With r2SCAN+rVV10, we obtain for tetragonal Cs₂F₅Mn [P4/mmm, tetragonal] (remark: not the ground state; doubtful) a theoretical widest band gap in the vicinity of the Fermi level of 1.221 eV.
Calculations on Rh substituting for In in tetragonal silver indium disulfide (1/8 substitution) with HSE06 (remark: doubtful: a hybrid seldom loses a moment, so this one has probably kept a false state from its start) yield a theoretical widest band gap in the vicinity of the Fermi level of 0.625 eV, a theoretical energy separation between the highest filled and lowest empty states of 0.000 eV, a total magnetization of the cell of 0.000 μB and a largest on-site spin moment of 0.000 μB. When undoped AgInS2 (chalcopyrite, I-42d) is measured, the band gap is 1.9 eV (direct, at unspecified low temperature, electroreflectance).
Calculations on Na2UF6 [P-3] with PBEsol0 (remark: doubtful) yield a theoretical widest band gap in the vicinity of the Fermi level of 4.287 eV.
Calculations on monoclinic Al₄BaSe₇ [Pc, monoclinic] with LDA yield a theoretical widest band gap in the vicinity of the Fermi level of 2.348 eV and a theoretical energy separation between the highest filled and lowest empty states of 2.348 eV.
With SCAN+rVV10, we obtain for Te substituting for I in NaH2I [P21/m] (1 in 8) a theoretical widest band gap in the vicinity of the Fermi level of 3.726 eV and a theoretical energy separation between the highest filled and lowest empty states of 0.408 eV.
With BEEF-vdW, we obtain for Pt substituting for In in wolframite-type indium orthotantalate (x_Pt = 25%) (remark: doubtful) a theoretical widest band gap in the vicinity of the Fermi level of 1.084 eV.
With r2SCAN+rVV10, we obtain for a neutral Al monovacancy (site 1 of 5) in trigonal Al₅InSb₆ [P3m1, trigonal] (48-atom host supercell) a theoretical widest band gap in the vicinity of the Fermi level of 0.918 eV and a theoretical energy separation between the highest filled and lowest empty states of 0.000 eV.
Calculations on trigonal CdMgTe₆Zn₄ [P3m1, trigonal] with HSE06 yield a theoretical widest band gap in the vicinity of the Fermi level of 1.881 eV and a theoretical energy separation between the highest filled and lowest empty states of 1.881 eV.